First-principles data

TaRuO4 (space group I4_1md) by PBEsol → magnetization M 0.11 μ_B/atom